rSCAN run on In2NAs (space group Pmn21), (100) surface, 7.8 Å film finished: ionization energy = 5.4 eV
PBE run on InSbTe3 (space group P-1) finished: density of states within about 0.4 eV of the Fermi level = 0.381 states/eV per atom
WC run on ordered W₀.₅Mo₀.₅Se₂, 2D sheet finished: electron affinity = 3.9 eV
vdW-DF run on ordered In₀.₄Ga₀.₆As (space group C2) finished: energy of formation = -0.3 eV/atom
MACE-MPA-0+D3(BJ) (machine-learned potential) run on BiSbTe₃ (space group R3m), 2D sheet, 1 layer finished: cleavage energy = 0.5 J/m2
r²SCAN+rVV10 run on ordered WS₀.₅Se₀.₅Te (space group P3m1), As incorporated on the S sublattice (As_{S}), 1 in 4 finished: lattice constant a = 3.407 Å, lattice constant c = 13.47 Å, mean distance from the doped site to its 3 nearest neighbours = 2.537 Å, change in volume per atom = 0.578 %
LDA run on ordered CdS₀.₄Se₀.₂Te₀.₄ (space group Cm), neutral Se-on-S antisite defect (Se_{S}) (site 1 of 2), 30-atom cell finished: calculated gap between filled and empty levels = 0.000 eV
PBE run on rock-salt NaF finished: lattice constant a = 4.696 Å, density = 2.693 g/cm³, mean distance to the nearest neighbour = 2.348 Å, mean distance from F to its 6 nearest neighbours = 2.348 Å; vs expt.: a = 4.629 Å (rock salt), density = 2.796 g/cm³ (single crystal, 300 K)